Computed values

compound	space group	system	method	result
HfZrO4	Pc	Mg on Hf's site next to Sr on Hf's site, polar orthorhombic phase, Hf and Zr in alternate (001) planes, charge 0, atom: Mg with 7 O at 1.99 to 2.49 Å, part of the defect	r²SCAN	Mg Bader charge q (ground state) 1.69 e
Ta4N5	#87	diffusion of interstitial magnesium	r²SCAN	Bader charge on Mg at the saddle point 1.72 e; μ(Mg) at the transition state 0 μ_B; transition-state relaxation volume 11.6 Å³; closest Mg-N contact in the saddle-point configuration 2.07 angstrom